When the (100) facet of Al<sub>3</sub>Sb<sub>2</sub>P (I-4m2) (d<sub>slab</sub> = 8.5 Å) is calculated with DFT (PBE), the E<sub>surf</sub> is 0.57 J/m². We ran RPBE+D3 on the (10-10) surface of wurtzite CdTe (P63mc) (4.0 Å film) and found that its ionization potential (IP) is 5.19 eV. Measurements on CdTe (phase not stated) find an ionisation energy of 5.78 eV (p-type, quoted as hole affinity). We ran PBE+D3(BJ) on a neutral H interstitial in MgCd4ZnSe6 (Pm) (24-atom cell, from the pure elements) (remark: doubtful: it includes the strain energy of another functional's geometry) and found that its energy of formation is 2.08 eV. We ran DFT (r2SCAN) on the (110) facet of AlNiRuTi (P4mm) (d<sub>slab</sub> = 4.3 Å) (remark: doubtful: it includes the strain energy of another functional's geometry) and found that its E<sub>surf</sub> is 2.08 J/m². We ran r2SCAN+D3(BJ) on the (11-20) facet of ZnHg<sub>4</sub>S<sub>5</sub> (R3m) (d<sub>slab</sub> = 8.3 Å) (remark: doubtful: it includes the strain energy of another functional's geometry) and found that its E<sub>surf</sub> is 0.35 J/m². We ran DFT (PBEsol) on the (11-20) facet of In<sub>2</sub>CS (P3m1) (d<sub>slab</sub> = 7.6 Å) and found that its CBM depth below vacuum is 4.47 eV. We ran MACE-MPA-0 (machine-learned potential) on Ru<sub>3</sub>FeCr<sub>4</sub>N<sub>2</sub> (I4/mmm) and found that its modulus of rigidity (Hill average) is 127.2 GPa, its Young's modulus (Voigt–Reuss–Hill average) is 323.8 GPa, its max. Γ phonon freq. (computed cell) is 534.1 cm⁻¹, its Poisson's ratio (Hill) is 0.272, its longitudinal wave velocity of the polycrystalline aggregate is 6.711 km s⁻¹ and its polycrystalline transverse sound velocity is 3.753 km s⁻¹. When zinc-blende SiGe (F-43m) is calculated with DFT (PBEsol), the longitudinal wave velocity of the polycrystalline aggregate is 6.341 km s⁻¹, the polycrystalline transverse sound velocity is 3.800 km s⁻¹ and the elastic-constant Debye temperature T<sub>D</sub> is 450.5 K. We ran DFT (PBE) on In2GaAlAs4 (Pm) and found that its average volume per atom is 26.6 Å3/atom. When the (11-20) facet of InBNSb (R3m) (d<sub>slab</sub> = 7.2 Å) is calculated with DFT (r2SCAN), the calculated bandgap energy is 0.00 eV. We ran DFT (PBE) on the (10-10) facet of hcp Co (d<sub>slab</sub> = 13.0 Å) and found that its work function φ is 4.71 eV. Experiment gives Co (P63/mmc) a work function of 5 eV (approximate mid-value of reported values). When a two-dimensional structure of BiPb<sub>3</sub>Sb<sub>5</sub>Te<sub>12</sub> is calculated with DFT (PBE), the conduction-band effective mass is 0.10 mₑ. We ran PET-OMat-S+D3(BJ) (machine-learned potential) on CdSbS<sub>2</sub>Cl (Pnma) and found that its enthalpy of formation is -0.75 eV atom⁻¹. We ran HSE06@PBE on a neutral Zn interstitial in MgZnSe2 (R3m) (28-atom cell) and found that its calculated largest energy gap near the Fermi level is 1.586 eV and its calculated energy gap between occupied and unoccupied states is 1.285 eV. We ran DFT-LDA on Al<sub>2</sub>NiRu (P4/mmm) and found that its average DOS within approximately ±0.4 eV of the Fermi level is 0.369 states/eV per atom. We ran DFT (r2SCAN) on AlB2-type MnB<sub>2</sub> and found that its average DOS within approximately ±0.4 eV of the Fermi level is 0.146 states/eV per atom and its maximum atom-resolved spin moment is 3.049 Bohr magnetons. As measured, it has an ordered moment of 2.6 μB (for Mn, 77 K).